formula	case	method	remark	minimum energy thermochemically required for the reaction at 0 K [eV]
gas-phase dissociative ionization e⁻ + MeSO3H → CH2SO2OH + H⁺ + 2 e⁻	parent molecule: methanesulfonic acid	B2GP-PLYP-D3(BJ)//ωB97X-D3(BJ)	not checked against measurements	17.95
gas-phase dissociative electron attachment e⁻ + MoO(NMe2)2 → Mo(NMe2)2⁻ + O	-	B2GP-PLYP-D3(BJ)//ωB97X-D3(BJ)	not checked against measurements; spin-contaminated	6.68
dissociative electron capture by Al(SiH3)3 in the gas phase giving Al(SiH3)2 + SiH3⁻	-	PBE0-D3(BJ)//ωB97X-D3(BJ)	not checked against measurements	1.46
the gas-phase dissociative electron attachment e⁻ + W(vinyl)Cl5 → W(vinyl)Cl4⁻ + Cl	-	ωB97M-V//ωB97X-D3(BJ)	not checked against measurements; far from the other functionals	-1.46
gas-phase EI fragmentation pathway BiCl2 + e⁻ → BiCl + Cl⁺ + 2e⁻	-	PBE0-D3(BJ)//ωB97X-D3(BJ)	not checked against measurements	15.76
gas-phase dissociative electron attachment e⁻ + AsH2Me → AsH2 + CH3⁻	-	ωB97M-V//ωB97X-D3(BJ)	not checked against measurements	2.59
gas-phase EI fragmentation pathway MoO2I + e⁻ → MoO2 + I⁺ + 2e⁻	-	ωB97M-V//ωB97X-D3(BJ)	not checked against measurements; includes a large, rough spin-orbit shift	13.39
gas-phase dissociative electron attachment e⁻ + MgCp(SMe) → MgCp⁻ + SMe	-	B2GP-PLYP-D3(BJ)//ωB97X-D3(BJ)	not checked against measurements	2.30